Computed values

compound & system & theory & remark & result \\
\hline
OH-terminated amorphous SiO2 (4.1 OH nm⁻²) & bis(ethylcyclopentadienyl)ruthenium adsorbed on a full inhibitor layer of butyltrihydroxysilane (bound by Si(nBu)(OH)3 + H* → SiC4H11O2* + H2O; 2.8 per nm²), less one molecule per cell,, A = 1.45 nm² per cell & transition-state theory on rev-vdW-DF2//r2SCAN+rVV10 & not checked against measurements; one patch of a glass that a learned potential made; the slab has a lower form; with estimated vibrations & Arrhenius activation energy for molecular desorption (250 °C) 0.86 eV; log10(k_des/s⁻¹) for molecular desorption at 150 °C 8.0; log10(k_des/s⁻¹) for molecular desorption at 250 °C 9.9; log10(k_des/s⁻¹) for molecular desorption at 350 °C 11.3 \\
amorphous Si3N4 with 4.3 NH2 and 4.3 NH per 100 Å² of surface & Mo(CO)6 adsorbed on a full inhibitor layer of trichloro(propyl)silane (bound by Si(nPr)Cl3 + H* → SiC3H7Cl2* + HCl; 2.6 per nm²), less one molecule per cell,, A = 1.16 nm² per cell & transition-state theory on r2SCAN+rVV10 & not checked against measurements; one patch of a glass that a learned potential made; the slab has a lower form; with estimated vibrations & Arrhenius activation energy for molecular desorption (250 °C) 0.41 eV; log10(A_des / s⁻¹) for molecular desorption at 250 °C 16.4; log10(k_des/s⁻¹) for molecular desorption at 150 °C 11.5; log10(k_des/s⁻¹) for molecular desorption at 250 °C 12.5; log10(k_des/s⁻¹) for molecular desorption at 350 °C 13.1 \\